First-principles data

1. a-In2O3, one H2 molecule, at one cell's bottleneck, in a ring of 4 In and 4 O atoms, centred 1.42 Å from the nearest atom of the undisturbed glass, closest contact H to O 1.79 Å: r2SCAN+rVV10 (remark: a learned potential made the glass; for the intact gas, which may also react with the glass) hopping distance for the barrier crossing 3.8 Å, maximum displacement of any glass atom between the initial and final states of the hop 0.3 Å, barrier height of that single hop above the higher of its two minima, at coarser numerical settings 0.45 eV, single-jump Ea from the more stable side (coarser settings) 1.30 eV
2. a-Al3O3N, one N2 molecule, at one cell's bottleneck, in a ring of 6 Al and 6 O atoms, centred 0.77 Å from the nearest atom of the undisturbed glass, closest contact N to Al 1.92 Å: r2SCAN+rVV10 (remark: a learned potential made the glass; bonds of the glass change; for the intact gas, which may also react with the glass; a lower path may be missing) hopping distance for the barrier crossing 4.8 Å, maximum displacement of any glass atom between the initial and final states of the hop 1.3 Å, barrier height of that single hop above the higher of its two minima, at coarser numerical settings 0.79 eV, single-jump Ea from the more stable side (coarser settings) 2.78 eV
3. a-As2Se3, one H2O molecule, at one cell's bottleneck, centred 1.99 Å from the nearest atom of the undisturbed glass, closest contact H to Se 2.32 Å: r2SCAN+rVV10 (remark: a learned potential made the glass; one of the path's saddles is unconfirmed, so the barrier may be too low; a lower path may be missing) hopping distance for the barrier crossing 4.2 Å, maximum displacement of any glass atom between the initial and final states of the hop 1.1 Å, barrier height of that single hop above the higher of its two minima, at coarser numerical settings 0.24 eV, single-jump Ea from the more stable side (coarser settings) 0.52 eV
4. a-GeS2, one CH4 molecule, at one cell's bottleneck, centred 2.38 Å from the nearest atom of the undisturbed glass, closest contact H to S 2.37 Å: r2SCAN+rVV10 (remark: a learned potential made the glass; the top is approximate, as no saddle converged) hopping distance for the barrier crossing 3.4 Å, maximum displacement of any glass atom between the initial and final states of the hop 3.1 Å, barrier height of that single hop above the higher of its two minima, at coarser numerical settings 0.10 eV, single-jump Ea from the more stable side (coarser settings) 1.05 eV
5. amorphous Hf2Si2O5N2, one triplet O2 molecule, at one cell's bottleneck, in a ring of 2 Hf, 4 Si, 2 N and 4 O atoms, centred 1.84 Å from the nearest atom of the undisturbed glass, closest contact O to O 2.32 Å: r2SCAN+rVV10 (remark: a learned potential made the glass; the search can miss sites where the gas takes an electron or reacts; for the intact gas, which may also react with the glass) hopping distance for the barrier crossing 4.0 Å, maximum displacement of any glass atom between the initial and final states of the hop 0.5 Å, barrier height of that single hop above the higher of its two minima, at coarser numerical settings 0.85 eV, single-jump Ea from the more stable side (coarser settings) 1.99 eV
6. amorphous ZrSiO4, one N2 molecule, at one cell's bottleneck, in a ring of 3 Zr, 4 Si and 7 O atoms, centred 1.59 Å from the nearest atom of the undisturbed glass, closest contact N to O 2.41 Å: r2SCAN+rVV10 (remark: a learned potential made the glass) hopping distance for the barrier crossing 5.6 Å, maximum displacement of any glass atom between the initial and final states of the hop 1.1 Å, barrier height of that single hop above the higher of its two minima, at coarser numerical settings 1.10 eV, single-jump Ea from the more stable side (coarser settings) 2.78 eV
7. a-TiSi2O6, one CO2 molecule, at one cell's bottleneck, in a ring of 1 Ti, 7 Si and 8 O atoms, centred 1.98 Å from the nearest atom of the undisturbed glass, closest contact C to O 2.42 Å: r2SCAN+rVV10 (remark: a learned potential made the glass; for the intact gas, which may also react with the glass) hopping distance for the barrier crossing 3.8 Å, maximum displacement of any glass atom between the initial and final states of the hop 0.7 Å, barrier height of that single hop above the higher of its two minima, at coarser numerical settings 0.02 eV, single-jump Ea from the more stable side (coarser settings) 1.14 eV
8. a-Y2Si2O7, one Kr atom, at one cell's bottleneck, in a ring of 2 Y, 3 Si and 5 O atoms, centred 1.69 Å from the nearest atom of the undisturbed glass, closest contact Kr to O 2.53 Å: r2SCAN+rVV10 (remark: a learned potential made the glass; bonds of the glass change) hopping distance for the barrier crossing 3.9 Å, maximum displacement of any glass atom between the initial and final states of the hop 0.7 Å, barrier height of that single hop above the higher of its two minima, at coarser numerical settings 1.49 eV, single-jump Ea from the more stable side (coarser settings) 2.59 eV